Simulation summary

Q: What does RPBE give for Sc3SiSe2 (Immm) (remark: +0.43 eV on another face)?
A: The adsorption energy of H less that of NH2 by RPBE is 0.14 eV.